- RbBiTe2 in R-3m: r2SCAN+rVV10 formation energy from the elements -0.73 eV/atom
- orthorhombic Cd2TiO4 in Pbam: hybrid DFT (HSE06) formation energy from the elements -1.95 eV/atom
- cubic NaScIn2Cl6 in Fm-3m: r2SCAN+rVV10 larger of the average electron and hole effective masses 2.90 mₑ, ratio of the larger to the smaller of the average electron and hole effective masses 2.90
- orthorhombic Li8BaAu in Amm2: r2SCAN+rVV10 average volume per atom 24.0 Å3/atom
- orthorhombic CuTaO2F2 in Cmcm: r2SCAN+rVV10 formation energy from the elements -2.57 eV/atom
- monoclinic IrSbAs in P21/c, temperature: 300: Boltzmann equation in PET-MAD, on a structure that the potential relaxed and DFT didn't proportion of lattice thermal conductivity due to interband phonon tunnelling at 300 K (Boltzmann transport, machine-learned interatomic potential) 1 %, relative contribution of four-phonon processes to the scattering of heat-carrying modes at 300 K, from the Boltzmann transport equation with a machine-learned potential 3 %, phonon mean free path at which the normalized cumulative κ_L reaches 0.5 (BTE with an MLFF, T = 300 K) 101.8 nm
- Li3AgAl4Te8 in P-4: DFT (r2SCAN) net spin moment 0.00 μB/atom
- cubic RbKCl2 in Fm-3m: hybrid DFT (HSE06) calculated bandgap energy 6.48 eV
- orthorhombic ScCoP in Pnma: DFT (r2SCAN) density 5.46 g cm⁻³, E_compound − E_competing phases -21 meV atom⁻¹, atomization energy per atom 5.20 eV/atom, total density of states (TDOS) at E_F 0.30 per eV per atom
- Sr4SnS5 in Imm2: a calculation of effective masses (r2SCAN on HSE06's structure, without spin-orbit coupling) (remark: or more) largest principal value of the conduction-band effective mass tensor 50 mₑ, largest principal effective mass of holes 50 mₑ
- tetragonal InAlF4 in P4/mmm: r2SCAN+rVV10 density 4.39 g cm⁻³, E_compound − E_competing phases 49 meV atom⁻¹, atomization energy per atom 4.84 eV/atom
- rhombohedral ScAl2O3N in R3m: DFT (r2SCAN) density 3.68 g cm⁻³, E_compound − E_competing phases 35 meV atom⁻¹, atomization energy per atom 6.49 eV/atom
- cubic Sc2Cr3O12 (scandium(III) chromate) in Ia-3d: DFT (r2SCAN) static dielectric constant 12.9
- orthorhombic AgGe2SbTe4 in Cmmm: r2SCAN+rVV10 formation energy from the elements -0.06 eV/atom
- orthorhombic PbZrS3 in Pnma: DD-r2SCANH with spin-orbit coupling calculated bandgap energy 1.48 eV
- Li4Ba3Si2Bi2 in Immm: a learned potential, which relaxed it where DFT didn't average atomic volume at the MLIP-relaxed geometry 27.03 Å3/atom, formation energy after relaxation with a machine-learned potential only -0.661 eV/atom, energy above hull after MLIP-only relaxation 64 meV atom⁻¹